We ran r²SCAN on Ga4Al3N7 (space group R3m) and found that its lowest Γ-point phonon frequency excluding acoustic modes (imaginary reported as negative) is 75.89 1/cm, its isotropic average of the lattice thermal conductivity tensor at room temperature is 116.2 W/(m K), its phonon thermal conductivity κ$_{ph}$ in the plane normal to c at room temperature is 143.0 W/(m K), its c-axis lattice thermal conductivity at room temperature is 62.66 W/(m K) and its average lattice thermal conductivity of the isotopically pure crystal at room temperature is 129.9 W/(m K). When MgFeF$_6$ (space group #148) (+2.4% isotropic strain within the (0001) plane) is calculated with PET-OMat-S (machine-learned potential), the lowest Γ-point phonon frequency excluding acoustic modes (imaginary reported as negative) is 91.34 1/cm. When PbCdZn$_6$Se$_8$ (space group #111) is calculated with PET-OMat-S (machine-learned potential), the lowest Γ-point phonon frequency excluding acoustic modes (imaginary reported as negative) is 30.58 1/cm. We ran EAM (force field) on TiTa$_7$ (space group #123) and found that its lowest Γ-point phonon frequency excluding acoustic modes (imaginary reported as negative) is 76.51 1/cm.